Calculations on Ti4InSnC2 (P-6m2) with OFR2 yield an electronic DOS in a window of about ±0.4 eV centered on the Fermi energy of 0.430 states/eV per atom.
With r2SCAN+rVV10, we obtain for Ti₃CrC₂N₂ (P4mm, no. 99) an electronic DOS in a window of about ±0.4 eV centered on the Fermi energy of 0.225 states/eV per atom and a maximum spin magnetic moment on a single atom of 2.296 μB.